Calculated properties

SiTe (Cmc21), -3% biaxial strain in the (010) plane / r2SCAN+D3(BJ) (remark: without LO-TO splitting) / top optical phonon 532 cm⁻¹
In3Al2P4N (#44) / PBEsol (remark: without LO-TO splitting) / top optical phonon 462 cm⁻¹
CuAl2-type AgIn2 / HSE06 (remark: without LO-TO splitting) / top optical phonon 175 cm⁻¹
MgVRh2 (#123) / PBEsol (remark: without LO-TO splitting) / top optical phonon 305 cm⁻¹
Ga3AlNAs3 (#156) / r2SCAN (remark: without LO-TO splitting) / top optical phonon 586 cm⁻¹
Ti2Nb4CN5 (#156) / PET-OMat-S (machine-learned potential) (remark: without LO-TO splitting) / top optical phonon 649 cm⁻¹
Y2C electride, +1.6% biaxial strain parallel to (0001) / LDA (remark: without LO-TO splitting) / top optical phonon 384 cm⁻¹
1T-PdTe2 / HSE06+D3(BJ) (remark: without LO-TO splitting) / top optical phonon 199 cm⁻¹